First-principles data

DFT (PBEsol) gives a neutral Zr vacancy defect (Vac_Zr) in Zr₂S (P6₃/mmc, #194) (24-atom cell, S-rich) a formation energy of 1.5 eV. r2SCAN meta-GGA gives B substituting for Zn in Rb2ZnPo2 (Ibam) (1 in 6) a net magnetic moment of the simulation cell (spin only) of 1 μB and a maximum local spin moment of 0.242 μB. rSCAN predicts that a neutral H vacancy defect (Vac_H) (site 2 of 2) in NaAcFeH₆ (P3m1, #156) (27-atom cell, from the pure elements) (remark: doubtful: it includes the strain energy of another functional's geometry) has a formation energy of 1.5 eV. r2SCAN meta-GGA predicts that neutral antisite Al on the La sublattice (Al_La) in La₂Pd₄Al₃Si (P-4m2, #115) (30-atom cell, from the pure elements) has a formation energy of 3.2 eV.